Relaxed structures from a DFT study of these cases:
- a 2-atom Ni cluster on Ir(111)
- a single Ni adatom on Ir(111)
- a 3-atom Ni cluster on Ir(111)
- a 4-atom Ni cluster on Ir(111)
- a 5-atom Ni cluster on Ir(111)
- a 6-atom Ni cluster on Ir(111)

They can include metastable forms and reference structures, such as a clean host or a free molecule. Learned potentials proposed many of the starting structures, and made any amorphous part.

A slab (Ir64Ni, net moment 0.9 μB), relaxed in r2SCAN+rVV10 with the first 32 atoms held:
65
Lattice="10.8442 0 0 5.4221 9.3913 0 0 0 25.1" pbc="T T F"
Ir 1.356 0.783 2
Ir 4.067 0.783 2
Ir 6.778 0.783 2
Ir 9.489 0.783 2
Ir 2.711 3.13 2
Ir 5.422 3.13 2
Ir 8.133 3.13 2
Ir 10.844 3.13 2
Ir 4.067 5.478 2
Ir 6.778 5.478 2
Ir 9.489 5.478 2
Ir 12.2 5.478 2
Ir 5.422 7.826 2
Ir 8.133 7.826 2
Ir 10.844 7.826 2
Ir 13.555 7.826 2
Ir 2.711 1.565 4.214
Ir 5.422 1.565 4.214
Ir 8.133 1.565 4.214
Ir 10.844 1.565 4.214
Ir 4.067 3.913 4.214
Ir 6.778 3.913 4.214
Ir 9.489 3.913 4.214
Ir 12.2 3.913 4.214
Ir 5.422 6.261 4.214
Ir 8.133 6.261 4.214
Ir 10.844 6.261 4.214
Ir 13.555 6.261 4.214
Ir 6.778 8.609 4.214
Ir 9.489 8.609 4.214
Ir 12.2 8.609 4.214
Ir 14.911 8.609 4.214
Ir 2.71 -0.001 6.395
Ir 8.132 0 6.395
Ir 4.06 2.35 6.393
Ir 6.783 2.351 6.393
Ir 9.492 2.354 6.396
Ir 12.195 2.353 6.395
Ir 5.421 4.695 6.395
Ir 8.14 4.695 6.396
Ir 10.843 4.695 6.405
Ir 13.547 4.695 6.396
Ir 4.066 7.043 6.388
Ir 6.775 7.043 6.388
Ir 9.491 7.037 6.395
Ir 12.195 7.037 6.396
Ir 5.421 9.39 6.388
Ir 10.843 9.384 6.393
Ir 1.357 0.779 8.565
Ir 4.07 0.785 8.566
Ir 6.777 0.784 8.566
Ir 9.488 0.779 8.565
Ir 2.724 3.123 8.568
Ir 5.423 3.129 8.566
Ir 8.123 3.124 8.569
Ir 10.845 3.072 8.601
Ir 4.07 5.479 8.565
Ir 6.774 5.479 8.565
Ir 9.439 5.508 8.601
Ir 12.25 5.507 8.601
Ir 5.422 7.826 8.562
Ir 8.131 7.83 8.565
Ir 10.844 7.84 8.568
Ir 13.558 7.829 8.565
Ni 10.843 4.696 10.404

A slab (Ir64Ni, net moment 1.1 μB), relaxed in r2SCAN+rVV10 with the first 32 atoms held:
65
Lattice="10.8442 0 0 5.4221 9.3913 0 0 0 25.1" pbc="T T F"
Ir 1.356 0.783 2
Ir 4.067 0.783 2
Ir 6.778 0.783 2
Ir 9.489 0.783 2
Ir 2.711 3.13 2
Ir 5.422 3.13 2
Ir 8.133 3.13 2
Ir 10.844 3.13 2
Ir 4.067 5.478 2
Ir 6.778 5.478 2
Ir 9.489 5.478 2
Ir 12.2 5.478 2
Ir 5.422 7.826 2
Ir 8.133 7.826 2
Ir 10.844 7.826 2
Ir 13.555 7.826 2
Ir 2.711 1.565 4.214
Ir 5.422 1.565 4.214
Ir 8.133 1.565 4.214
Ir 10.844 1.565 4.214
Ir 4.067 3.913 4.214
Ir 6.778 3.913 4.214
Ir 9.489 3.913 4.214
Ir 12.2 3.913 4.214
Ir 5.422 6.261 4.214
Ir 8.133 6.261 4.214
Ir 10.844 6.261 4.214
Ir 13.555 6.261 4.214
Ir 6.778 8.609 4.214
Ir 9.489 8.609 4.214
Ir 12.2 8.609 4.214
Ir 14.911 8.609 4.214
Ir 0.004 0.002 6.392
Ir 2.71 0.004 6.4
Ir 5.416 0.002 6.392
Ir 8.132 0 6.391
Ir 1.358 2.345 6.4
Ir 4.061 2.345 6.401
Ir 6.773 2.349 6.394
Ir 9.491 2.349 6.394
Ir 2.71 4.69 6.392
Ir 5.421 4.691 6.394
Ir 8.132 4.695 6.39
Ir 10.844 4.692 6.394
Ir 4.066 7.043 6.391
Ir 6.779 7.045 6.394
Ir 9.485 7.045 6.394
Ir 12.198 7.043 6.391
Ir 1.331 0.768 8.605
Ir 4.093 0.768 8.604
Ir 6.778 0.78 8.563
Ir 9.489 0.78 8.563
Ir 5.434 3.137 8.575
Ir 8.134 3.13 8.566
Ir 10.832 3.138 8.575
Ir 2.712 3.161 8.604
Ir 4.065 5.48 8.563
Ir 6.778 5.479 8.566
Ir 9.489 5.478 8.565
Ir 12.203 5.481 8.563
Ir 5.421 7.828 8.563
Ir 8.134 7.812 8.575
Ir 10.848 7.827 8.563
Ir 13.556 7.827 8.564
Ni 2.711 1.565 10.448

A slab (Ir64Ni), relaxed in RPBE with the first 32 atoms held:
65
Lattice="10.9924 0 0 5.4962 9.5197 0 0 0 25.4431" pbc="T T F"
Ir 1.375 0.794 2.027
Ir 4.122 0.794 2.027
Ir 6.871 0.794 2.027
Ir 9.619 0.794 2.027
Ir 2.748 3.173 2.027
Ir 5.496 3.173 2.027
Ir 8.244 3.173 2.027
Ir 10.992 3.173 2.027
Ir 4.122 5.553 2.027
Ir 6.871 5.553 2.027
Ir 9.619 5.553 2.027
Ir 12.367 5.553 2.027
Ir 5.496 7.933 2.027
Ir 8.244 7.933 2.027
Ir 10.992 7.933 2.027
Ir 13.74 7.933 2.027
Ir 2.748 1.586 4.272
Ir 5.496 1.586 4.272
Ir 8.244 1.586 4.272
Ir 10.992 1.586 4.272
Ir 4.122 3.966 4.272
Ir 6.871 3.966 4.272
Ir 9.619 3.966 4.272
Ir 12.367 3.966 4.272
Ir 5.496 6.347 4.272
Ir 8.244 6.347 4.272
Ir 10.992 6.347 4.272
Ir 13.74 6.347 4.272
Ir 6.871 8.727 4.272
Ir 9.619 8.727 4.272
Ir 12.367 8.727 4.272
Ir 15.115 8.727 4.272
Ir 0.001 -0.001 6.472
Ir 2.748 0 6.478
Ir 8.246 0 6.478
Ir 4.117 2.384 6.474
Ir 6.877 2.384 6.474
Ir 9.625 2.386 6.483
Ir 12.361 2.386 6.483
Ir 5.497 4.761 6.478
Ir 8.252 4.762 6.483
Ir 10.993 4.76 6.489
Ir 13.734 4.762 6.483
Ir 4.124 7.141 6.472
Ir 6.87 7.141 6.472
Ir 9.621 7.132 6.483
Ir 12.365 7.132 6.483
Ir 10.993 9.513 6.474
Ir 1.375 0.79 8.678
Ir 4.125 0.795 8.678
Ir 6.868 0.795 8.678
Ir 9.617 0.79 8.678
Ir 10.993 3.115 8.717
Ir 2.761 3.166 8.681
Ir 5.496 3.171 8.678
Ir 8.232 3.166 8.681
Ir 4.126 5.554 8.678
Ir 6.867 5.554 8.678
Ir 9.568 5.582 8.717
Ir 12.417 5.582 8.717
Ir 5.497 7.933 8.676
Ir 8.242 7.936 8.678
Ir 10.993 7.947 8.681
Ir 13.744 7.936 8.678
Ni 10.992 4.76 10.527

A slab (Ir64Ni2, net moment 1.6 μB), relaxed in r2SCAN+rVV10 with the first 32 atoms held:
66
Lattice="10.8442 0 0 5.4221 9.3913 0 0 0 25.1" pbc="T T F"
Ir 1.356 0.783 2
Ir 4.067 0.783 2
Ir 6.778 0.783 2
Ir 9.489 0.783 2
Ir 2.711 3.13 2
Ir 5.422 3.13 2
Ir 8.133 3.13 2
Ir 10.844 3.13 2
Ir 4.067 5.478 2
Ir 6.778 5.478 2
Ir 9.489 5.478 2
Ir 12.2 5.478 2
Ir 5.422 7.826 2
Ir 8.133 7.826 2
Ir 10.844 7.826 2
Ir 13.555 7.826 2
Ir 2.711 1.565 4.214
Ir 5.422 1.565 4.214
Ir 8.133 1.565 4.214
Ir 10.844 1.565 4.214
Ir 4.067 3.913 4.214
Ir 6.778 3.913 4.214
Ir 9.489 3.913 4.214
Ir 12.2 3.913 4.214
Ir 5.422 6.261 4.214
Ir 8.133 6.261 4.214
Ir 10.844 6.261 4.214
Ir 13.555 6.261 4.214
Ir 6.778 8.609 4.214
Ir 9.489 8.609 4.214
Ir 12.2 8.609 4.214
Ir 14.911 8.609 4.214
Ir 5.416 0 6.395
Ir 8.132 0.001 6.392
Ir 1.359 2.337 6.396
Ir 4.064 2.34 6.403
Ir 6.777 2.348 6.388
Ir 9.487 2.348 6.392
Ir 2.717 4.692 6.394
Ir 5.428 4.701 6.403
Ir 8.129 4.7 6.395
Ir 10.841 4.696 6.392
Ir 4.077 7.045 6.396
Ir 6.78 7.047 6.405
Ir 9.481 7.047 6.397
Ir 12.197 7.045 6.392
Ir 5.432 9.385 6.403
Ir 8.131 9.387 6.405
Ir 1.304 0.825 8.599
Ir 4.098 0.806 8.605
Ir 6.775 0.783 8.565
Ir 9.473 0.791 8.566
Ir 2.71 3.143 8.57
Ir 5.421 3.13 8.567
Ir 8.13 3.131 8.564
Ir 10.843 3.135 8.564
Ir 6.773 5.438 8.605
Ir 4.055 5.472 8.57
Ir 9.504 5.465 8.565
Ir 12.201 5.478 8.566
Ir 5.36 7.849 8.599
Ir 8.188 7.794 8.598
Ir 10.863 7.818 8.565
Ir 13.55 7.825 8.564
Ni 6.755 7.195 10.444
Ni 7.991 9.335 10.444

A slab (Ir64Ni2, net moment 2.3 μB), relaxed in r2SCAN+rVV10 with the first 32 atoms held:
66
Lattice="10.8442 0 0 5.4221 9.3913 0 0 0 25.1" pbc="T T F"
Ir 1.356 0.783 2
Ir 4.067 0.783 2
Ir 6.778 0.783 2
Ir 9.489 0.783 2
Ir 2.711 3.13 2
Ir 5.422 3.13 2
Ir 8.133 3.13 2
Ir 10.844 3.13 2
Ir 4.067 5.478 2
Ir 6.778 5.478 2
Ir 9.489 5.478 2
Ir 12.2 5.478 2
Ir 5.422 7.826 2
Ir 8.133 7.826 2
Ir 10.844 7.826 2
Ir 13.555 7.826 2
Ir 2.711 1.565 4.214
Ir 5.422 1.565 4.214
Ir 8.133 1.565 4.214
Ir 10.844 1.565 4.214
Ir 4.067 3.913 4.214
Ir 6.778 3.913 4.214
Ir 9.489 3.913 4.214
Ir 12.2 3.913 4.214
Ir 5.422 6.261 4.214
Ir 8.133 6.261 4.214
Ir 10.844 6.261 4.214
Ir 13.555 6.261 4.214
Ir 6.778 8.609 4.214
Ir 9.489 8.609 4.214
Ir 12.2 8.609 4.214
Ir 14.911 8.609 4.214
Ir 1.356 2.347 6.391
Ir 4.066 2.347 6.393
Ir 6.777 2.347 6.391
Ir 9.488 2.346 6.391
Ir 2.718 4.703 6.403
Ir 5.415 4.703 6.403
Ir 8.127 4.702 6.396
Ir 10.85 4.702 6.396
Ir 6.768 7.045 6.406
Ir 9.488 7.045 6.399
Ir 12.209 7.045 6.406
Ir 14.91 7.047 6.399
Ir 5.421 9.384 6.393
Ir 8.133 9.386 6.393
Ir 10.844 9.386 6.393
Ir 13.556 9.384 6.393
Ir 1.353 0.779 8.562
Ir 4.066 0.777 8.566
Ir 6.78 0.779 8.562
Ir 9.489 0.786 8.559
Ir 2.702 3.104 8.566
Ir 5.431 3.104 8.566
Ir 8.136 3.127 8.564
Ir 10.841 3.127 8.564
Ir 4.066 5.412 8.595
Ir 6.788 5.458 8.605
Ir 9.489 5.472 8.566
Ir 12.189 5.458 8.605
Ir 8.145 7.824 8.576
Ir 10.832 7.824 8.576
Ir 5.441 7.862 8.607
Ir 13.536 7.862 8.607
Ni 5.263 6.367 10.489
Ni 13.714 6.367 10.49

A slab (Ir64Ni2, net moment 0.6 μB), relaxed in RPBE with the first 32 atoms held:
66
Lattice="10.9924 0 0 5.4962 9.5197 0 0 0 25.4431" pbc="T T F"
Ir 1.375 0.794 2.027
Ir 4.122 0.794 2.027
Ir 6.871 0.794 2.027
Ir 9.619 0.794 2.027
Ir 2.748 3.173 2.027
Ir 5.496 3.173 2.027
Ir 8.244 3.173 2.027
Ir 10.992 3.173 2.027
Ir 4.122 5.553 2.027
Ir 6.871 5.553 2.027
Ir 9.619 5.553 2.027
Ir 12.367 5.553 2.027
Ir 5.496 7.933 2.027
Ir 8.244 7.933 2.027
Ir 10.992 7.933 2.027
Ir 13.74 7.933 2.027
Ir 2.748 1.586 4.272
Ir 5.496 1.586 4.272
Ir 8.244 1.586 4.272
Ir 10.992 1.586 4.272
Ir 4.122 3.966 4.272
Ir 6.871 3.966 4.272
Ir 9.619 3.966 4.272
Ir 12.367 3.966 4.272
Ir 5.496 6.347 4.272
Ir 8.244 6.347 4.272
Ir 10.992 6.347 4.272
Ir 13.74 6.347 4.272
Ir 6.871 8.727 4.272
Ir 9.619 8.727 4.272
Ir 12.367 8.727 4.272
Ir 15.115 8.727 4.272
Ir 5.491 0.001 6.48
Ir 8.242 0.002 6.474
Ir 1.377 2.365 6.484
Ir 4.121 2.371 6.488
Ir 6.869 2.381 6.471
Ir 9.616 2.381 6.474
Ir 2.755 4.756 6.473
Ir 5.503 4.766 6.488
Ir 8.241 4.764 6.48
Ir 10.989 4.762 6.472
Ir 4.137 7.145 6.484
Ir 6.875 7.143 6.493
Ir 9.607 7.146 6.488
Ir 12.363 7.142 6.472
Ir 5.504 9.516 6.493
Ir 8.244 9.514 6.493
Ir 1.322 0.838 8.712
Ir 4.161 0.819 8.721
Ir 6.869 0.796 8.678
Ir 9.602 0.803 8.678
Ir 2.746 3.189 8.682
Ir 5.496 3.173 8.68
Ir 8.242 3.173 8.678
Ir 10.991 3.18 8.675
Ir 4.108 5.548 8.682
Ir 6.868 5.507 8.721
Ir 9.636 5.54 8.678
Ir 12.368 5.552 8.677
Ir 8.302 7.9 8.723
Ir 11.013 7.925 8.678
Ir 13.734 7.931 8.675
Ir 5.431 7.956 8.712
Ni 6.839 7.274 10.568
Ni 8.113 9.48 10.569

A slab (Ir64Ni3, net moment 2.4 μB), relaxed in r2SCAN+rVV10 with the first 32 atoms held:
67
Lattice="10.8442 0 0 5.4221 9.3913 0 0 0 25.1" pbc="T T F"
Ir 1.356 0.783 2
Ir 4.067 0.783 2
Ir 6.778 0.783 2
Ir 9.489 0.783 2
Ir 2.711 3.13 2
Ir 5.422 3.13 2
Ir 8.133 3.13 2
Ir 10.844 3.13 2
Ir 4.067 5.478 2
Ir 6.778 5.478 2
Ir 9.489 5.478 2
Ir 12.2 5.478 2
Ir 5.422 7.826 2
Ir 8.133 7.826 2
Ir 10.844 7.826 2
Ir 13.555 7.826 2
Ir 2.711 1.565 4.214
Ir 5.422 1.565 4.214
Ir 8.133 1.565 4.214
Ir 10.844 1.565 4.214
Ir 4.067 3.913 4.214
Ir 6.778 3.913 4.214
Ir 9.489 3.913 4.214
Ir 12.2 3.913 4.214
Ir 5.422 6.261 4.214
Ir 8.133 6.261 4.214
Ir 10.844 6.261 4.214
Ir 13.555 6.261 4.214
Ir 6.778 8.609 4.214
Ir 9.489 8.609 4.214
Ir 12.2 8.609 4.214
Ir 14.911 8.609 4.214
Ir 0 0 6.388
Ir 4.061 2.345 6.392
Ir 6.783 2.345 6.392
Ir 9.492 2.352 6.398
Ir 12.196 2.352 6.398
Ir 5.422 4.702 6.392
Ir 8.143 4.701 6.397
Ir 10.844 4.702 6.407
Ir 13.545 4.701 6.398
Ir 6.783 7.045 6.398
Ir 9.495 7.04 6.407
Ir 12.194 7.04 6.408
Ir 14.906 7.045 6.398
Ir 8.135 9.386 6.398
Ir 10.844 9.38 6.398
Ir 13.554 9.386 6.398
Ir 1.354 0.782 8.568
Ir 4.065 0.801 8.566
Ir 6.78 0.801 8.566
Ir 9.49 0.782 8.568
Ir 2.726 3.119 8.566
Ir 5.423 3.131 8.567
Ir 8.119 3.12 8.566
Ir 10.844 3.086 8.611
Ir 9.432 5.446 8.6
Ir 12.257 5.446 8.601
Ir 4.084 5.471 8.566
Ir 6.761 5.471 8.566
Ir 5.422 7.828 8.567
Ir 8.095 7.848 8.611
Ir 13.594 7.848 8.611
Ir 10.844 7.892 8.601
Ni 10.844 4.825 10.486
Ni 9.601 6.977 10.486
Ni 12.091 6.981 10.485

A slab (Ir64Ni3, net moment 1 μB), relaxed in RPBE with the first 32 atoms held:
67
Lattice="10.9924 0 0 5.4962 9.5197 0 0 0 25.4431" pbc="T T F"
Ir 1.375 0.794 2.027
Ir 4.122 0.794 2.027
Ir 6.871 0.794 2.027
Ir 9.619 0.794 2.027
Ir 2.748 3.173 2.027
Ir 5.496 3.173 2.027
Ir 8.244 3.173 2.027
Ir 10.992 3.173 2.027
Ir 4.122 5.553 2.027
Ir 6.871 5.553 2.027
Ir 9.619 5.553 2.027
Ir 12.367 5.553 2.027
Ir 5.496 7.933 2.027
Ir 8.244 7.933 2.027
Ir 10.992 7.933 2.027
Ir 13.74 7.933 2.027
Ir 2.748 1.586 4.272
Ir 5.496 1.586 4.272
Ir 8.244 1.586 4.272
Ir 10.992 1.586 4.272
Ir 4.122 3.966 4.272
Ir 6.871 3.966 4.272
Ir 9.619 3.966 4.272
Ir 12.367 3.966 4.272
Ir 5.496 6.347 4.272
Ir 8.244 6.347 4.272
Ir 10.992 6.347 4.272
Ir 13.74 6.347 4.272
Ir 6.871 8.727 4.272
Ir 9.619 8.727 4.272
Ir 12.367 8.727 4.272
Ir 15.115 8.727 4.272
Ir 0 0 6.47
Ir 4.117 2.377 6.47
Ir 6.875 2.377 6.47
Ir 9.623 2.383 6.483
Ir 12.362 2.383 6.483
Ir 5.496 4.765 6.47
Ir 8.26 4.769 6.488
Ir 10.993 4.765 6.502
Ir 13.725 4.769 6.488
Ir 6.875 7.142 6.483
Ir 9.623 7.137 6.502
Ir 12.362 7.137 6.502
Ir 15.11 7.142 6.483
Ir 8.245 9.514 6.483
Ir 10.993 9.502 6.488
Ir 13.74 9.515 6.483
Ir 1.373 0.792 8.682
Ir 4.121 0.816 8.678
Ir 6.872 0.816 8.678
Ir 9.62 0.792 8.682
Ir 10.993 3.121 8.724
Ir 2.767 3.161 8.678
Ir 5.496 3.173 8.677
Ir 8.226 3.161 8.678
Ir 4.142 5.543 8.678
Ir 6.85 5.543 8.678
Ir 9.556 5.517 8.717
Ir 12.429 5.517 8.717
Ir 5.496 7.935 8.682
Ir 8.199 7.959 8.724
Ir 10.993 8.005 8.717
Ir 13.786 7.959 8.724
Ni 10.992 4.881 10.599
Ni 9.723 7.08 10.599
Ni 12.261 7.079 10.601

A slab (Ir64Ni4, net moment 3.1 μB), relaxed in r2SCAN+rVV10 with the first 32 atoms held:
68
Lattice="10.8442 0 0 5.4221 9.3913 0 0 0 25.1" pbc="T T F"
Ir 1.356 0.783 2
Ir 4.067 0.783 2
Ir 6.778 0.783 2
Ir 9.489 0.783 2
Ir 2.711 3.13 2
Ir 5.422 3.13 2
Ir 8.133 3.13 2
Ir 10.844 3.13 2
Ir 4.067 5.478 2
Ir 6.778 5.478 2
Ir 9.489 5.478 2
Ir 12.2 5.478 2
Ir 5.422 7.826 2
Ir 8.133 7.826 2
Ir 10.844 7.826 2
Ir 13.555 7.826 2
Ir 2.711 1.565 4.214
Ir 5.422 1.565 4.214
Ir 8.133 1.565 4.214
Ir 10.844 1.565 4.214
Ir 4.067 3.913 4.214
Ir 6.778 3.913 4.214
Ir 9.489 3.913 4.214
Ir 12.2 3.913 4.214
Ir 5.422 6.261 4.214
Ir 8.133 6.261 4.214
Ir 10.844 6.261 4.214
Ir 13.555 6.261 4.214
Ir 6.778 8.609 4.214
Ir 9.489 8.609 4.214
Ir 12.2 8.609 4.214
Ir 14.911 8.609 4.214
Ir 6.779 2.348 6.394
Ir 9.497 2.35 6.399
Ir 4.061 2.351 6.393
Ir 12.201 2.356 6.41
Ir 2.714 4.7 6.405
Ir 5.417 4.701 6.395
Ir 8.139 4.702 6.399
Ir 10.848 4.698 6.397
Ir 6.77 7.045 6.399
Ir 9.497 7.041 6.41
Ir 12.205 7.044 6.405
Ir 14.906 7.041 6.415
Ir 5.419 9.384 6.399
Ir 8.131 9.39 6.393
Ir 10.845 9.385 6.393
Ir 13.557 9.384 6.396
Ir 12.195 5.476 8.548
Ir 1.353 0.773 8.572
Ir 4.063 0.78 8.566
Ir 6.771 0.8 8.566
Ir 9.486 0.797 8.566
Ir 2.721 3.079 8.61
Ir 5.434 3.116 8.566
Ir 8.123 3.125 8.573
Ir 10.828 3.084 8.604
Ir 4.119 5.425 8.604
Ir 6.789 5.469 8.566
Ir 9.441 5.487 8.604
Ir 5.445 7.84 8.619
Ir 8.124 7.828 8.572
Ir 10.805 7.861 8.61
Ir 13.536 7.898 8.604
Ni 10.942 4.752 10.469
Ni 13.451 4.814 10.521
Ni 12.251 6.894 10.521
Ni 14.73 6.939 10.478

A slab (Ir64Ni4, net moment 3 μB), relaxed in r2SCAN+rVV10 with the first 32 atoms held:
68
Lattice="10.8442 0 0 5.4221 9.3913 0 0 0 25.1" pbc="T T F"
Ir 1.356 0.783 2
Ir 4.067 0.783 2
Ir 6.778 0.783 2
Ir 9.489 0.783 2
Ir 2.711 3.13 2
Ir 5.422 3.13 2
Ir 8.133 3.13 2
Ir 10.844 3.13 2
Ir 4.067 5.478 2
Ir 6.778 5.478 2
Ir 9.489 5.478 2
Ir 12.2 5.478 2
Ir 5.422 7.826 2
Ir 8.133 7.826 2
Ir 10.844 7.826 2
Ir 13.555 7.826 2
Ir 2.711 1.565 4.214
Ir 5.422 1.565 4.214
Ir 8.133 1.565 4.214
Ir 10.844 1.565 4.214
Ir 4.067 3.913 4.214
Ir 6.778 3.913 4.214
Ir 9.489 3.913 4.214
Ir 12.2 3.913 4.214
Ir 5.422 6.261 4.214
Ir 8.133 6.261 4.214
Ir 10.844 6.261 4.214
Ir 13.555 6.261 4.214
Ir 6.778 8.609 4.214
Ir 9.489 8.609 4.214
Ir 12.2 8.609 4.214
Ir 14.911 8.609 4.214
Ir 4.067 2.349 6.388
Ir 12.197 2.349 6.39
Ir 6.776 2.357 6.407
Ir 9.485 2.353 6.404
Ir 2.714 4.698 6.393
Ir 5.424 4.695 6.402
Ir 8.136 4.694 6.401
Ir 10.838 4.696 6.404
Ir 4.074 7.039 6.411
Ir 6.779 7.042 6.402
Ir 9.48 7.041 6.407
Ir 12.202 7.044 6.398
Ir 5.421 9.388 6.394
Ir 8.132 9.39 6.388
Ir 10.846 9.39 6.392
Ir 13.556 9.389 6.398
Ir 1.357 0.785 8.561
Ir 4.064 0.784 8.561
Ir 6.774 0.768 8.571
Ir 9.499 0.766 8.57
Ir 2.71 3.128 8.561
Ir 5.408 3.1 8.608
Ir 8.13 3.065 8.617
Ir 10.852 3.126 8.613
Ir 4.043 5.474 8.613
Ir 6.77 5.482 8.568
Ir 9.544 5.515 8.617
Ir 12.219 5.477 8.57
Ir 5.413 7.849 8.613
Ir 10.855 7.836 8.571
Ir 13.547 7.83 8.579
Ir 8.152 7.853 8.608
Ni 9.307 4.017 10.51
Ni 6.822 4.055 10.539
Ni 8.03 6.149 10.539
Ni 5.555 6.191 10.514

A slab (Ir64Ni4, net moment 4.6 μB), relaxed in r2SCAN+rVV10 with the first 32 atoms held:
68
Lattice="10.8442 0 0 5.4221 9.3913 0 0 0 25.1" pbc="T T F"
Ir 1.356 0.783 2
Ir 4.067 0.783 2
Ir 6.778 0.783 2
Ir 9.489 0.783 2
Ir 2.711 3.13 2
Ir 5.422 3.13 2
Ir 8.133 3.13 2
Ir 10.844 3.13 2
Ir 4.067 5.478 2
Ir 6.778 5.478 2
Ir 9.489 5.478 2
Ir 12.2 5.478 2
Ir 5.422 7.826 2
Ir 8.133 7.826 2
Ir 10.844 7.826 2
Ir 13.555 7.826 2
Ir 2.711 1.565 4.214
Ir 5.422 1.565 4.214
Ir 8.133 1.565 4.214
Ir 10.844 1.565 4.214
Ir 4.067 3.913 4.214
Ir 6.778 3.913 4.214
Ir 9.489 3.913 4.214
Ir 12.2 3.913 4.214
Ir 5.422 6.261 4.214
Ir 8.133 6.261 4.214
Ir 10.844 6.261 4.214
Ir 13.555 6.261 4.214
Ir 6.778 8.609 4.214
Ir 9.489 8.609 4.214
Ir 12.2 8.609 4.214
Ir 14.911 8.609 4.214
Ir 2.708 0.005 6.402
Ir 5.42 0 6.394
Ir 8.133 0 6.394
Ir 10.846 0.005 6.402
Ir 1.354 2.347 6.394
Ir 4.059 2.346 6.402
Ir 6.777 2.347 6.393
Ir 9.494 2.347 6.402
Ir 5.419 4.694 6.395
Ir 8.134 4.694 6.396
Ir 10.847 4.69 6.402
Ir 13.55 4.689 6.402
Ir 4.066 7.043 6.393
Ir 6.777 7.045 6.396
Ir 9.487 7.043 6.393
Ir 12.199 7.042 6.393
Ir 1.356 0.724 8.582
Ir 4.072 0.78 8.614
Ir 6.778 0.782 8.566
Ir 9.485 0.78 8.614
Ir 5.438 3.13 8.57
Ir 8.118 3.13 8.57
Ir 2.761 3.159 8.582
Ir 10.793 3.16 8.582
Ir 4.074 5.492 8.57
Ir 6.777 5.478 8.567
Ir 9.481 5.493 8.57
Ir 12.2 5.484 8.614
Ir 5.414 7.813 8.57
Ir 8.142 7.812 8.57
Ir 10.846 7.827 8.566
Ir 13.555 7.827 8.566
Ni 2.564 1.651 10.565
Ni 10.993 1.651 10.564
Ni 12.2 3.742 10.565
Ni 1.356 2.348 12.373

A slab (Ir64Ni4, net moment 1.8 μB), relaxed in RPBE with the first 32 atoms held:
68
Lattice="10.9924 0 0 5.4962 9.5197 0 0 0 25.4431" pbc="T T F"
Ir 1.375 0.794 2.027
Ir 4.122 0.794 2.027
Ir 6.871 0.794 2.027
Ir 9.619 0.794 2.027
Ir 2.748 3.173 2.027
Ir 5.496 3.173 2.027
Ir 8.244 3.173 2.027
Ir 10.992 3.173 2.027
Ir 4.122 5.553 2.027
Ir 6.871 5.553 2.027
Ir 9.619 5.553 2.027
Ir 12.367 5.553 2.027
Ir 5.496 7.933 2.027
Ir 8.244 7.933 2.027
Ir 10.992 7.933 2.027
Ir 13.74 7.933 2.027
Ir 2.748 1.586 4.272
Ir 5.496 1.586 4.272
Ir 8.244 1.586 4.272
Ir 10.992 1.586 4.272
Ir 4.122 3.966 4.272
Ir 6.871 3.966 4.272
Ir 9.619 3.966 4.272
Ir 12.367 3.966 4.272
Ir 5.496 6.347 4.272
Ir 8.244 6.347 4.272
Ir 10.992 6.347 4.272
Ir 13.74 6.347 4.272
Ir 6.871 8.727 4.272
Ir 9.619 8.727 4.272
Ir 12.367 8.727 4.272
Ir 15.115 8.727 4.272
Ir 4.115 2.384 6.478
Ir 6.871 2.381 6.472
Ir 9.629 2.383 6.481
Ir 12.368 2.386 6.494
Ir 5.485 4.767 6.484
Ir 8.252 4.767 6.48
Ir 11.002 4.766 6.488
Ir 13.741 4.765 6.499
Ir 6.863 7.142 6.483
Ir 9.624 7.138 6.494
Ir 12.371 7.138 6.499
Ir 15.11 7.137 6.501
Ir 5.495 9.512 6.483
Ir 8.241 9.518 6.475
Ir 10.992 9.511 6.478
Ir 13.741 9.507 6.484
Ir 1.372 0.783 8.684
Ir 4.119 0.792 8.679
Ir 6.864 0.814 8.678
Ir 9.617 0.81 8.679
Ir 2.763 3.116 8.723
Ir 10.975 3.127 8.718
Ir 5.511 3.158 8.678
Ir 8.233 3.167 8.683
Ir 4.182 5.504 8.717
Ir 6.884 5.543 8.679
Ir 12.357 5.548 8.671
Ir 9.569 5.561 8.718
Ir 5.521 7.948 8.736
Ir 8.235 7.936 8.684
Ir 10.95 7.975 8.723
Ir 13.727 8.009 8.717
Ni 11.093 4.818 10.609
Ni 13.649 4.863 10.643
Ni 12.41 7.01 10.643
Ni 14.938 7.038 10.607
